Calculations on the reaction CHC(CF3)O* → CC(CF3)O* + H* on Ir(111) with harmonic transition-state theory on RPBE//rev-vdW-DF2 yield a log10 of the forward rate constant in s⁻¹ (200 °C) of 5.6, a log10 of the forward rate constant in s⁻¹ (300 °C) of 6.9, a log10 of the forward rate constant in s⁻¹ (400 °C) of 7.9 and a log10 of the backward rate constant in s⁻¹ (300 °C, per site at unit coverages) of 8.6.
Calculations on an N atom (bonded to 1 Hf at 2.20 Å and 5 Ta at 2.25 to 2.40 Å; in the electrode's outer plane) in a stack of m-HfO₂(001) between two TaN(001) contacts with r2SCAN ΔSCF (remark: atoms' shifts narrowly missed their lab check; one small model of the interface; the stack has a lower, rebuilt form) yield a core-level N 1s binding energy (from the Fermi level, calibrated to one measured line) of 397.96 eV and a core-level N 1s binding-energy shift (relative to the mean line inside the electrode) of 0.26 eV.
Calculations on hexafluorobutadiene adsorbed on Si(100)-(2×1), with one H on each dimer atom (molecular adsorption, coverage 0.85 nm⁻²) with RPBE-D3//r2SCAN+rVV10 (remark: not checked against measurements; at best metastable, as a reacted form is lower in r2SCAN+rVV10) yield an adsorption energy (negative if bound) of -0.20 eV.
Calculations on a Ga atom (bonded to 5 O; 3.55 Å from the defect) at an O vacancy holding one H (charge +1; as H on metal; the missing O was bonded to 3 Ga and 1 Zn; nearest metals Ga at 1.8 Å, Ga at 2.2 Å, Ga at 2.3 Å, Zn at 2.3 Å and Ga at 2.9 Å) in a-In–Ga–Zn–O with cation ratio In:Ga:Zn = 1:3:2 with r2SCAN meta-GGA (remark: not checked against measurements; a learned potential made the glass; without the cell's charged background, about 0.2 eV higher per unit of positive charge; with the core hole its sign may differ) yield an initial-state Ga 1s binding-energy shift (relative to its element's mean in the defect-free film) of 0.22 eV and an initial-state Ga 1s binding-energy shift (relative to the same atom without the defect) of 0.18 eV.
With CCSD(T)//ωB97X-D3(BJ), we obtain for gaseous MnO3 (name: manganese trioxide) (remark: not checked against measurements) an anion vertical detachment energy of 3.86 eV.
With rev-vdW-DF2//r2SCAN+rVV10, we obtain for H2O adsorbed on a full inhibitor layer of HCOOH (bound by HCOOH + OH* → CHO2* + H2O; 4.1 per nm²) on OH-terminated amorphous SiO₂ (4.1 OH nm⁻²) (surface cell area 1.45 nm²) (remark: r2SCAN+rVV10 missed its lab check on layers' densities and losses; one patch of a glass that a learned potential made; the reference surface relaxed to a lower form; the slab has a lower form) a molecular adsorption energy (negative if bound) of -0.51 eV.
Calculations on the (V_Si + C_Si) complex in β-trisilicon tetranitride (charge 0, spin 1, about C1 symmetry, nucleus: N with 1 N at 1.37 Å and 2 Si at 1.84 to 1.85 Å, 3.12 Å from the atom with the most spin) with DD-PBE0 on HSE06 geometries (remark: the ground state is unsure) yield an isotropic ¹⁴N hyperfine coupling a of 18.6 MHz, an axial ¹⁴N hyperfine coupling b (A∥ = a + 2b) of 12.8 MHz, a quadrupole coupling eQVzz/h of ¹⁴N of 3.66 MHz and a net spin on the atom (in its Voronoi cell) of 0.466 electrons.
Calculations on an unsupported Ø 0.58 nm nanowire with [010] axial orientation, made of iridium monosilicide (Pnma, No. 62) (Ir₃Si₃ per period, 6 atoms in total) with r2SCAN meta-GGA yield a share of the bulk's bonds lost in the ideal cut (bonds of up to 2.89 Å) of 42 % and a share of undercoordinated atoms in the ideal cut of 100 %.
With r2SCAN+rVV10, we obtain for a free-standing (-101) film of 7 cation layers cut from monoclinic (P21/c) Hf0.5Zr0.5O2 (Hf and Zr in alternate planes, bare) (remark: not checked against measurements; the k-mesh can miss a band edge) an ionisation energy (mean of both faces) of 6.75 eV, an electron affinity (mean of both faces) of 2.27 eV and a computed band gap (counting any surface states) of 4.5 eV.
Calculations on interstitial H near the interface of HfO₂/SiO₂ on Si(110) (1.7 Å into the amorphous SiO2 from interface 4, the lower (110) face of Si against SiO2, bonded to 1 O at charge +1, bonded to 2 Hf at charge -1, Fermi level at the VBM of Si, against H2 molecules) with HSE06 hybrid DFT (remark: one site in one model; its depth differs with its charge; not checked against measurements) yield a formation energy (charge -1) of 2.23 eV.
Calculations on Pb substituting for Al at the Σ5 (210)[001] symmetric tilt grain boundary in fcc Al (one Pb atom per 0.18 nm² of boundary, pulled along its normal at 0 K with the lateral lattice held, 32-site bicrystal 4.0 Å across at its narrowest with boundaries 15 Å apart, strain counted from the clean bicrystal's length, tension positive) with DFT (PBEsol) yield a normal stress (at 0% strain) of -5.1 GPa, a normal stress (at 3% strain) of -1.7 GPa, a normal stress (at 6% strain) of 1.4 GPa, a normal stress (at 9% strain) of 3.7 GPa, a normal stress (at 12% strain) of 4.9 GPa and a normal stress (at 15% strain) of 5.8 GPa.
Calculations on interstitial O in a stack of amorphous Ta2O5 between TiN(001) electrodes with 5.2 more O per nm² (1.8 Å from the electrode's outer plane at interface 1, 8.6×10¹³ per cm²) with HSE06 hybrid DFT (remark: one site in one model; includes a wider rearrangement of the stack; only its sign was checked against measurements) yield a shift of the electron barrier (positive if the effective work function rises) of 0.11 eV.
With ωB97M-V/SMD//B3LYP-D4, we obtain for the aqueous cleavage of the Si-O bond of Si(OSiH3)2F-OSiH3 (a cluster model of SiO2) by water (helped by H2PO4⁻) (3 further explicit waters, etchant at 1 mol/L, associative path) (remark: this method missed its lab check) a Gibbs energy of the fourth transition state relative to the separated reactants (Si-O breaks, 25 °C) of 52.3 kJ/mol and a Gibbs energy of the product complex relative to the separated reactants (25 °C) of 31.5 kJ/mol.
Calculations on aniline adsorbed on aminated monoclinic HfO2(001), with 3.8 bridging NH2 and 3.8 bridging OH per nm² (1.06 nm² cell, gas at 10 Pa) with transition-state theory on HSE06-D3(BJ)//r2SCAN+rVV10 (remark: not checked against measurements; the slab has a lower form) yield a log10 of the equilibrium fractional coverage by the intact molecule, ignoring reactions (250 °C) of -4.1.
With ωB97X-D3(BJ), we obtain for gaseous MoCp(CO) (name: carbonyl(cyclopentadienyl)molybdenum) (remark: a ground state's spin is unsure) a Hirshfeld charge on the Mo atom of 0.40 e, a Hirshfeld charge on the cyclopentadienyl ligand of -0.13 e, a Hirshfeld charge on the carbonyl ligand of -0.27 e, a Hirshfeld spin population on the Mo atom of 0.92, a Hirshfeld spin population on the cyclopentadienyl ligand of 0.12 and a Hirshfeld spin population on the carbonyl ligand of -0.03.
With HSE06 hybrid DFT, we obtain for interstitial O in wurtzite GaN (P63mc) (charge -1, spin 1/2, about Cs symmetry, nucleus: O with 3 Ga at 1.80 to 2.11 Å, part of the defect, 2.1 Å from the atom with the most spin) (remark: this charge is never the stable one) an isotropic ¹⁷O hyperfine coupling a of -85.1 MHz, an axial ¹⁷O hyperfine coupling b (A∥ = a + 2b) of -45.6 MHz, a net spin on the atom (in its Voronoi cell) of 0.268 electrons, a net s spin on the atom (in its PAW sphere) of 0.012 electrons and a net p spin on the atom (in its PAW sphere) of 0.233 electrons.